Crystal  Symmetry  Case  Functional  Remark  Result
amorphous In-Ga-Zn oxide (In:Ga:Zn = 1:2:1)  -  O atom (bonded to 2 In and 1 Ga; 3.23 Å from the defect) at an O vacancy (charge 0; the missing O was bonded to 1 In and 2 Ga; nearest metals Ga at 1.4 Å, In at 1.7 Å, Ga at 2.9 Å, Zn at 3.3 Å and Ga at 3.4 Å)  DFT-r2SCAN  such values missed their lab check; a learned potential made the glass  NQCC C_Q for ¹⁷O 5.68 MHz; η_Q 0.26
oxygen vacancy (V_O) close to the interface between amorphous Al2O3 and amorphous InGaZnO4  -  0.4 Å into the amorphous Al2O3 from interface 2, total charge 0, reaction: the O vacancy + H2 → 2 H on its cations  r2SCAN+rVV10 + transition-state theory with a kT/h prefactor  one path at one site in one model; the H2 is bound to the site; not checked against measurements  common logarithm of the zero-point-corrected back-reaction rate in s⁻¹ at 125 °C 0.7; common logarithm of the zero-point-corrected back-reaction rate in s⁻¹ at 400 °C 5.9
Sn(NMe2)4 adsorbed on bare anatase TiO2(101)  -  coverage 0.52 per nm², intact  HSE06-D3//r2SCAN+rVV10  not checked against measurements  adsorbate binding energy E_b (more negative = stronger binding) -2.62 eV
bare Ru(0001)  -  C atom (in C6H5S; bonded to H and 2 C, and to Ru of the surface; C-C 1.44 Å, C-surface Ru 2.18 Å; one of 2 alike) of reacted PhSH (split into C6H5S (on Ru) and H (on Ru)), coverage 0.99 per nm²  RPBE ΔSCF on r2SCAN+rVV10 geometries  its lab check passed, but had no case like this; other products may be lower  binding energy of the C 1s photoemission line (zero at the Fermi level, calibrated using one measured line) 284.20 eV
bare NiSi (010) substrate (Pnma axes, b < a, c)  -  F atom (bonded to Si of the surface) of reacted CF2 (split into CF (on Ni and Si) and F (on Si)), coverage 0.89 per nm²  RPBE ΔSCF on r2SCAN+rVV10 geometries  not checked against measurements; the thin slab distorts; the surface is metastable, as it has a lower form; other products may be lower  F 1s CLS vs. C-bonded F in gas-phase CF2 (WF of the adsorbate-free surface added) -5.90 eV
gaseous AlH(OMe)  -  name: hydrido(methoxo)aluminium  ωB97M-V//ωB97X-D3(BJ)  -  Al 3p AO contribution to the ionized MO (vertical ionization) 36 %; Al 3s AO contribution to the ionized MO (vertical ionization) 34 %; H 1s AO contribution to the ionized MO (vertical ionization) 14 %; O 2p AO contribution to the ionized MO (vertical ionization) 9 %; proportion of the orbital losing an electron on vertical ionization that is not described by the free atoms' occupied shells 7 %; root-mean-square (RMS) radius of the orbital from which the electron is removed in vertical ionization 1.7 Å
the Σ79 (11 1 6)[11-2] symmetric tilt grain boundary in bcc W  -  -  DFT-r2SCAN  not checked against measurements  work of separation into two free surfaces 4.93 J/m²
bare NiAl(110)  -  F atom (bonded to W, and to Al of the surface; F-W 2.18 Å, F-surface Al 1.80 Å; one of 2 alike) of intact adsorbed WF6, coverage 1.08 per nm²  r2SCAN ΔSCF on r2SCAN+rVV10 geometries  its lab check passed, but had no case like this; partly dissociated, with a bond stretched by over 18%; may be in another magnetic state; at best metastable, as a reacted form is lower  binding energy of the F 1s photoemission line (zero at the Fermi level, calibrated using one measured line) 684.88 eV
reaction IrCp(CO)2(g) + 29/2 H2O2(g) → Ir(s) + 7 CO2(g) + 17 H2O(g)  -  -  ωB97M-V with measured sublimation enthalpies  this method missed its lab check  reaction enthalpy at 298 K -48.45 eV
V_O with added S near the a-Al2O3/a-In3GaZn2O8 interface  -  0.4 Å into the amorphous Al2O3 from interface 1  DFT-HSE06  one site in one model; a metastable level; the passivant doesn't stay bonded at the defect; its depth differs with its charge; this method missed its lab check  +4/+3 trap level above the valence band edge of amorphous In3GaZn2O8 2.09 eV
anatase TiO2 with 1 Be for Ti and 1 O vacancy in 16 formula units  -  lowest arrangement found, stress-free, space group P1, the ideal anatase cell's axes a ≤ b  DFT-PBEsol  not checked against measurements  lattice parameter a 3.763 Å; b-axis length 3.779 Å; c-axis length 9.602 Å; formula-unit volume 34.13 Å3; maximum lattice angle deviation from 90° 0.7 °
Si  -  germanium-zinc pair (Ge_Si–Zn_Si), charge +1, spin 3/2, about C3v symmetry, nucleus: Si with 4 Si at 2.35 to 2.36 Å, 3.82 Å from the atom with the most spin, mean of 3 alike  DFT-HSE06  the ground state is unsure; probably depends on the cell's size; sensitive to the k-mesh; the isotropic part lacks core polarization  isotropic part of the ²⁹Si hyperfine tensor 0.05 MHz; A_dip(²⁹Si) (A∥ = A_iso + 2A_dip) -1.42 MHz
amorphous SiO2 with a surface Si-CH3 density of 4.1 nm⁻²  -  C atom (in a molecule with no bond to the surface; bonded to H, C and 2 Co) of intact adsorbed dicobalt hexacarbonyl tert-butylacetylene, coverage 0.69 per nm²  HSE06 ΔSCF on r2SCAN+rVV10 geometries  not checked against measurements; one small patch, and a learned potential made the glass  core-level C 1s binding-energy shift (relative to C bonded to H, C and 2 Co in gaseous CCTBA) -1.05 eV
an isolated pair of neutral N and As atoms  -  lowest electronic state found, relative to the separate atoms  scalar-relativistic Hartree-Fock  not checked against measurements  potential energy of interaction with the atoms 1.5 Å apart -0.149 eV
gas-phase reaction Ir(acac)(cod) → Ir(acac) + cod  -  acac: acetylacetonate, cod: 1,5-cyclooctadiene  optB88-vdW//PBE0-D3(BJ)  not checked against measurements  reaction enthalpy at 298 K 456.0 kJ/mol
reactant complex (RC) of the protolysis SiH2Cl2(g) + (CH3)2NNH2(g) → SiHCl2NHN(CH3)2(g) + H2(g)  -  singlet  ωB97X-D3(BJ)  -  internuclear distance R(H–H) of the bond created by the reaction 2.12 Å; MBO(H–H) for the bond made in the reaction 0.00
bare Mo(110)  -  ordered monolayer of the phosphonic acid C2H7O3P (R-PO(OH)2 → RPO3H* + ½ H2, R = ethyl)  optB88-vdW on rev-vdW-DF2 geometries  not checked against measurements; a small difference, which magnifies errors  reaction energy per additional molecule as coverage goes from 3.58 to 4.09 nm⁻² (negative if favourable) -3.5 eV; reaction energy per additional molecule as coverage goes from 4.09 to 4.77 nm⁻² (negative if favourable) -3.8 eV
zinc-blende Al0.75Sc0.25N doped with 12.5% Zn on the cation sublattice and compensated by 4.17% vacancies on the N sublattice  -  stress-free, one quasi-random Al30Sc12Zn6N46 cell  DFT-PBEsol  not checked against measurements  lattice parameter a 4.528 Å
gas-phase reaction RuO4 + Si(OH)(NH2)3 → RuO3(OSi(NH2)3)(OH)  -  second reactant: a molecular model of a silanol on nitride; surface modeled: silicon nitride  PW6B95-D3(BJ)//ωB97X-D3(BJ)  not checked against measurements; a species has a lower, rearranged form  enthalpy of reaction at 298 K 88.1 kJ/mol
Mg/Hf co-substituted wurtzite GaN with cation-site fractions of 16.7% Mg and 16.7% Hf  -  stress-free, one quasi-random Ga32Mg8Hf8N48 cell, uniform polarization reversal through the layered hexagonal structure  r2SCAN+rVV10  -  average anion displacement during polarization switching, measured against the cations 1.216 Å; effective charge per anion over the polarization reversal path -3.00 e
SnCl3⁻ (aq)  -  trigonal pyramidal, singlet  B3LYP-D4/C-PCM with no outer waters  -  highest harmonic vibrational frequency 247 cm⁻¹
beta-Si3N4  P6_3/m, No. 176  substitutional gold impurity at the silicon site (Au_Si), charge -3, Au relaxed off the site, no free-carrier scattering, 1e20 defects/cm³, averaged over directions  HSE06 (partly with r2SCAN force constants) + T-matrix and Boltzmann transport  the same calculation in r2SCAN missed its lab check on dopants that give free carriers; the defect's scattering is probably a little low; this method makes the pure crystal's conductivity far too high  lattice thermal conductivity at 300 K with defect scattering from force-constant changes only 68.2 W/mK
GeAsSe  Pnna, No. 52  tungsten at an interstitial site (W_i)  DFT-HSE06  this charge state isn't settled  shortest W–Se bond length, q = +4 2.41 Å; shortest W–As bond length, q = +2 2.35 Å; shortest W–As bond length, q = +1 2.38 Å; shortest W–Ge bond length, q = 0 2.46 Å; shortest W–Se bond length, q = -1 2.24 Å; shortest W–Se bond length, q = -2 2.26 Å
gaseous WCl4  -  name: tungsten tetrachloride  r2SCAN-D4//ωB97X-D3(BJ)  not checked against measurements  vertical ionization potential 8.20 eV; adiabatic ionization energy 7.96 eV; vertical electron affinity 1.40 eV; EA_ad 1.97 eV; vertical detachment energy of the anion 2.60 eV